NiRh2O6 (No. 136), neutral oxygen vacancy, O-rich by DFT (r2SCAN) → E_f 2.25 eV
La2Mo3O12 (P-421m), (201) surface by DFT (r2SCAN) → surface energy per unit area 0.43 J m-2
tin(II) telluride (No. 92) by rev-vdW-DF2 → net magnetization 0.00 μ_B/atom
ordered RuSe0.25S1.75 (No. 146) by DFT (r2SCAN) → calculated density 6.42 g/cm3, E_compound − E_competing phases 17 meV atom⁻¹, crystal binding energy relative to isolated atoms 4.68 eV per atom
Ni3Ga2Si3 (No. 166), (0001) facet, no spin by DFT (r2SCAN) → surface energy per unit area 1.29 J m-2
Ca3GaO (No. 221), no spin by DFT (r2SCAN) → average volume per atom 21.7 Å^3/atom
ordered ScHf0.75Zr0.25Fe4 (No. 215), (2 1 1) facet by DFT (r2SCAN) → surface energy per unit area 2.36 J m-2
SrLaCuTiO6 (No. 51) by r2SCAN+U → maximum local moment m_max 0.69 μ_B, magnetization 0.00 T, magnitude of the spin polarization at the Fermi level 0.00 %, energy of the lowest non-ferromagnetic order relative to the ferromagnetic state -58 meV per magnetic atom
TlGdSe2 (No. 166) by DFT (r2SCAN) → E_form -1.58 eV per atom
MnHf3Se7 (No. 148) by r2SCAN+rVV10 → calculated density 6.77 g/cm3, E_compound − E_competing phases 57 meV atom⁻¹, crystal binding energy relative to isolated atoms 5.23 eV per atom
Ta4RhPt7 (C2) by DFT (r2SCAN) → net magnetization 0.00 μ_B/atom
Sr7MnTaW7O32 (P1), (001) surface, on: anion by r2SCAN+U+rVV10 → E_ads(H) on an anion -1.18 eV